Calculated properties

compound & system & functional & remark & vertical emission energy for radiative capture of a hole by the defect in charge state -1 [eV] & vertical valence-band-to-defect transition energy, initial charge 0 [eV] \\
\hline
baddeleyite-type HfO2 & (Nb(Hf) + Si(Hf)) complex, net spin 1 μB at charge 0 and 2 μB at charge -1, in a metastable form at charge 0 & HISS & the host also self-traps holes; such values missed their lab check & 3.87 & 5.83 \\